crystal & space group & system & method & remark & zirconium-91 principal hyperfine coupling (smallest in magnitude) [MHz] & intermediate-magnitude principal value of the ⁹¹Zr hyperfine tensor [MHz] & ⁹¹Zr principal hyperfine coupling constant of largest magnitude [MHz] \\
\hline
m-zirconia & - & C$_{O}$–Cl$_{O}$ pair, charge -2, spin 1/2, on the O site with 4 Zr at a mean 2.21 Å and the O site with 3 Zr at a mean 2.09 Å, about C1 symmetry, nucleus: Zr with 7 O at 2.02 to 2.31 Å, 3.27 Å from the atom with the most spin & HSE & hardly checked against measurements for such a metal; much of the isotropic part may be the PAW potential's error; the isotropic part is numerically unsure by about 3 MHz; the orbital term is left out, and may be large; the isotropic part lacks core polarization & 3.23 & 4.63 & 5.65 \\
HfZrO4 & Pc & W on Hf's site, polar orthorhombic phase, Hf and Zr in alternate (001) planes, charge -2, spin 1, about C1 symmetry, nucleus: Zr with 7 O at 2.04 to 2.27 Å, 3.42 Å from the atom with the most spin & HSE & hardly checked against measurements for such a metal; this charge is never the stable one; the isotropic part is numerically unsure by about 3 MHz; the isotropic part lacks core polarization & -7.15 & -8.14 & -8.91 \\
α-quartz silica & - & B$_{Si}$–Zr$_{Si}$ pair, charge 0, spin 1/2, about C1 symmetry, nucleus: Zr with 5 O at 1.91 to 2.84 Å, part of the defect, 2.06 Å from the atom with the most spin & HSE & the isotropic part is numerically unsure by about 3 MHz; the isotropic part lacks core polarization & 6.48 & 7.47 & -8.49 \\